{"compound": "β-germanium nitride(0001)", "space_group": "P63/m", "system": "6.2 Å thick", "method": "PBE+D3", "computed Eg [eV]": 1.02}
{"compound": "B8N7P", "space_group": "Pm", "system": "Si substituting for B (site 6 of 8), 12.5% Si", "method": "PBE", "density of states within about 0.4 eV of the Fermi energy [states/eV per atom]": 0.086}
{"compound": "3R-molybdenum disulfide", "space_group": "R3m", "system": "two-dimensional structure, thickness of 3 layers", "method": "PBEsol", "computed direct gap Eg,dir [eV]": 1.617}
{"compound": "Ni3Sn2Sb2", "space_group": "C2/m", "method": "PBE", "average volume per atom [A^3/atom]": 18.7}
{"compound": "monoclinic sodium hydroxide(010)", "space_group": "P21/m", "system": "11.8 Å thick", "method": "r2SCAN+D3(BJ)", "remark": "doubtful: it includes the strain energy of another functional's geometry", "surface energy [J m⁻²]": 0.65}
{"compound": "W3TaTi2(11-20)", "space_group": "P3m1", "system": "4.5 Å thick", "method": "r2SCAN", "computed Eg [eV]": 0.00}
{"compound": "ZnNiSe2", "space_group": "R-3m", "system": "biaxially strained by -1.6% in the (0001) plane ({111} in cubic notation)", "method": "PBE", "density of states within about 0.4 eV of the Fermi energy [states/eV per atom]": 0.606}
{"compound": "ordered Mg0.5Zn0.5Te", "space_group": "P3m1", "system": "neutral vacant zinc site (Va_Zn) (site 2 of 2), supercell size: 32 atoms, reference: pure elements", "method": "MACE-MPA-0 (machine-learned potential)", "formation enthalpy [eV]": 1.89}
{"compound": "CuNiSe2S2(110)", "space_group": "P2/m", "system": "8.7 Å thick", "method": "MACE-MPA-0 (machine-learned potential)", "surface energy [J m⁻²]": 0.20}
{"compound": "ordered Hf0.5Zr0.5O2", "space_group": "Pc", "system": "oxygen-site fluorine (F_O) (site 4 of 4), 12.5% F-doped", "method": "PBE", "unit-cell parameter b [Å]": 5.219, "lattice constant c [Å]": 5.367, "⟨dNN⟩ (dopant site, 3-fold coordination) [Å]": 2.239, "relative change in mean atomic volume [%]": 1.538}
{"compound": "In3Lu2N5", "space_group": "Immm", "method": "PET-OMat-S+D3(BJ) (machine-learned potential)", "average volume per atom [A^3/atom]": 12.9}
{"compound": "GaInCu2O4(11-20)", "space_group": "P-3m1", "system": "7.8 Å thick", "method": "PBEsol", "computed Eg [eV]": 0.31}
{"compound": "beta-silicon nitride(0001)", "system": "5.8 Å thick", "method": "PBEsol", "CBM depth below vacuum [eV]": 3.90, "measured": "Si3N4 (amorphous): electron affinity = 2 eV"}
{"compound": "MoRe3S4Te4", "space_group": "R3m", "system": "neutral Mo-on-Te antisite (next to 3 Re), 24-atom cell", "method": "r2SCAN", "density of states within about 0.4 eV of the Fermi energy [states/eV per atom]": 0.258}
{"compound": "In7P5As2", "space_group": "Cm", "system": "neutral As-on-In antisite (site 4 of 4), 28-atom cell, from the pure elements", "method": "PET-MAD-S 1.6 (machine-learned potential)", "formation enthalpy [eV]": 2.16}
{"compound": "Mo2WS3Se3", "space_group": "Cm", "method": "r2SCAN+rVV10", "computed direct gap Eg,dir [eV]": 1.451}
{"compound": "MnP-type palladium monogermanide(010)", "system": "7.0 Å thick", "method": "r2SCAN", "average distance from each atom to its closest neighbor [Å]": 2.458, "slab thickness between the outermost nuclei [Å]": 5.172, "shortest interatomic distance [Å]": 2.432}
{"compound": "marcasite-type chromium diantimonide(001)", "system": "6.3 Å thick", "method": "r2SCAN", "remark": "not the ground state", "net magnetization [μB/atom]": 1.18}
{"compound": "Pt2GeSi", "space_group": "Pmn21", "system": "(100) surface, 3.6 Å film", "method": "PBE", "vacuum work function [eV]": 4.73}
{"compound": "Hf2ZrTi2N5", "space_group": "R3m", "system": "Sn substituting for Zr, 1 in 4", "method": "MACE-MPA-0 (machine-learned potential)", "substitutional energy [eV]": 6.01}
{"compound": "Al2GaInN4(100)", "space_group": "I-4", "system": "11.4 Å thick", "method": "HSEsol", "computed Eg [eV]": 1.03}
{"compound": "Cd5STe4", "space_group": "R3m", "system": "(11-20) surface, 8.9 Å film", "method": "LDA", "average distance from each atom to its closest neighbor [Å]": 2.657, "slab thickness between the outermost nuclei [Å]": 7.415, "shortest interatomic distance [Å]": 2.443}
{"compound": "In3As2Sb", "space_group": "P3m1", "system": "(11-20) surface, 8.8 Å film", "method": "PBE+D3", "computed direct gap Eg,dir [eV]": 0.810}
{"compound": "PtGe4(101)", "space_group": "P4/nbm", "system": "7.6 Å thick", "method": "AM05", "vacuum work function [eV]": 4.30}